When NiSbAs (space group No. 198) (pH: 0) is calculated with DFT-r2SCAN, the potential at which H adsorbs in r2SCAN is -0.46 V, the electrosorption valency of H in r2SCAN is 1, the potential at which OH adsorbs in r2SCAN is 0.40 V and the electrosorption valency of OH in r2SCAN is -0.90.